First-principles data

Calculations on the (001) surface of rock-salt InN (Fm-3m) (9.4 Å film) with PBE+SOC yield a density of states within about 0.2 eV of the Fermi level of 0.088 states/eV per atom.
With DFT-PBE, we obtain for ordered Hf0.25Zr0.75N (#12) a density of states within about 0.4 eV of the Fermi level of 0.323 states/eV per atom.
Calculations on a MgPb(100) slab (#51) (16.0 Å film) with DFT-PBEsol yield a surface energy of 0.45 J/m².
Calculations on Ir2GeSi (P21) with DFT-PBE yield a formation energy of -0.34 eV per atom.
Calculations on an ordered PdGe0.5Si0.5(100) slab (#31) (5.2 Å film) with DFT-PBEsol yield a work function of 4.60 eV.
Calculations on Mg3La3Tl2Ga (P-6) with DFT-PBEsol (remark: doubtful: it includes the strain energy of another functional's geometry) yield an energy of mixing from MgLaTl and MgLaGa in the P-62m structure of -0.908 meV/atom.
Calculations on ordered Ta0.5Nb0.5Al3 (#12) with optB88-vdW (remark: doubtful: it includes the strain energy of another functional's geometry) yield a formation energy of -0.37 eV per atom.
With DFT-PBE, we obtain for a neutral H monovacancy (V_H) (site 2 of 2) in KNaH2S2 (#6) (36-atom cell) a mean outward shift of the defect site's first shell of neighbours of -0.051 Å and a largest shift of a host atom of 0.719 Å.
Calculations on AlBN2 (#156) with DFT-PBE yield a volume of 8.3 Å³ per atom.
With DFT-PBEsol, we obtain for Ga2AlBN2P2 (#6) a longitudinal speed of sound in a polycrystal of 7.618 km/s, a transverse speed of sound in a polycrystal of 4.362 km/s and an elastic Debye temperature of 607.3 K.
With DFT-PBE, we obtain for Ge3SSeTe (#8) a lattice constant b of 4.016 Å, a lattice constant c of 9.801 Å, a density of 5.172 g/cm³, a mean distance to the nearest neighbour of 2.622 Å, a β of the conventional cell of 92.55 ° and a shortest distance between two atoms of 2.503 Å.
Calculations on a HfO2(100) slab (#137) (3.6 Å film) with HSE06@PBE yield a theoretical smallest direct gap of 5.689 eV. In experiments on bulk HfO2 (phase not stated), the smallest direct gap is 5.9 eV.
Calculations on a neutral Al monovacancy (V_Al) (site 1 of 3) in Ga3Al3PSb5 (#156) (36-atom cell, from the pure elements) with DFT-PBEsol (remark: doubtful: it includes the strain energy of another functional's geometry) yield a formation energy of 1.84 eV.
With hybrid DFT (HSE06), we obtain for Mg2ZnO3 (#164) a theoretical smallest direct gap of 5.014 eV.
With MACE-MPA-0 (machine-learned potential), we obtain for a Cu substitutional on Rh (Cu_Rh) in Ru3RhAl4 (#229) (1 in 4) a substitution energy of 1.35 eV.
With DFT (LDA), we obtain for the (001) surface of alpha-PbO2-type SnO2 (Pbcn) (5.3 Å film) (remark: doubtful: it includes the strain energy of another functional's geometry) a surface energy of 1.64 J/m².
With DFT-PBE, we obtain for RuO2 (P42/mnm) a density of states within about 0.4 eV of the Fermi level of 0.631 states/eV per atom.
With HSE06@PBE, we obtain for LiSnCl3 (R3c) a theoretical widest gap near the Fermi level of 4.398 eV and a theoretical gap between filled and empty levels of 4.398 eV.
With DFT-PBEsol, we obtain for a Cr substitutional on La (Cr_La) in KLaO2 (#166) (1 in 7) a lattice constant a of 3.594 Å, a lattice constant c of 18.53 Å, a mean distance from the doped site to its 6 nearest neighbours of 2.118 Å and a change in volume per atom of -5.115 %.
Calculations on a substitutional Cd dopant (Cd_Al) in face-centered cubic Al (1.85% Cd) with DFT (LDA) (remark: doubtful: the k-mesh, or the interpolation on it, may be too coarse) yield a density of states within about 0.4 eV of the Fermi level of 0.336 states/eV per atom.
With DFT (LDA), we obtain for a sheet of PbO (Pmn21) (2 layers) an electron affinity of 2.99 eV.
With DFT (LDA), we obtain for an ordered Cd0.6Hg0.4Se(100) slab (#119) (8.7 Å film) an ionization energy of 5.81 eV.
With AM05, we obtain for ScAl2N3 (P63mc) a theoretical widest gap near the Fermi level of 3.208 eV and a theoretical gap between filled and empty levels of 3.208 eV.
With DFT (r2SCAN), we obtain for HfTe2 (Fd-3m) a lattice constant a of 11.54 Å.